1. MnBe (Pm3̄m, no. 221): r2SCAN strain ε of the best symmetry-retaining coincidence lattice with Si(111) 0.2 %, smallest commensurate supercell area on Si(111) with at most 2% strain 13 Å², ε_misfit for the best simple lattice match to Si(111) without symmetry breaking 0.2 %, ε_misfit on Si(111) (best simple lattice match) 0.2 %
2. manganese monoarsenide (P6₃/mmc, no. 194): r2SCAN strain ε of the best symmetry-retaining coincidence lattice with Si(111) 3.5 %, smallest commensurate supercell area on Si(111) with at most 2% strain 154 Å², ε_misfit for the best simple lattice match to Si(111) without symmetry breaking 3.5 %, ε_misfit on Si(111) (best simple lattice match) 3.5 %